Simulation summary

Q: What does DFT-r2SCAN give for a disordered solid solution of BP$_{1-x}$As$_x$ (x = 0.892) in #216?
A: The avg. NN spacing (B–P) is 1.99 angstrom and the avg. NN spacing (B–As) is 2.07 angstrom.

Q: What does r2SCAN with HSE06 band edges give for an aluminum atom occupying a silicon lattice site ($\mathrm{Al_{Si}}$) in orthorhombic iron disilicide (Wyckoff site 16g, x = 0.13, y = 0.04, z = 0.73, growth conditions minimizing the defect's E$_{form}$)?
A: The defect formation enthalpy with the Fermi energy at midgap is 0.13 eV.

Task: estimate the r2SCAN+rVV10 with HSE06 band edges result for a fluorine atom occupying a selenium lattice site ($\mathrm{F_{Se}}$) in Ag$_2$GaAlSe$_4$ in #82.
Answer: (+/−) charge transition level above the VBM 1.09 eV and (+/−) charge transition level below the CBM 0.79 eV

Q: What does DFT-HSE06 give for Al on Sn's site in 2H-SnS2 in P-3m1?
A: The (+/−) charge transition level above the VBM is 0.68 eV and the (+/−) charge transition level below the CBM is 1.64 eV.